Formula  Space group  System  Functional  Result
Ba2CsI2P  #187  +2.25% shear deformation between [0001] and [11-20]  DFT (LDA)  average nearest-neighbour interatomic distance 3.367 Å; d_min(P–first shell) 3.146 Å; distance from P to its farthest first-shell neighbor 3.180 Å
F2GeI2Sn  -  two-dimensional crystal  DFT (LDA)  average nearest-neighbour interatomic distance 2.633 Å; distance between the outermost atomic planes 5.908 Å; lattice parameter a 3.887 Å; mean distance d_avg of the 4 nearest atoms from the Ge site 2.344 Å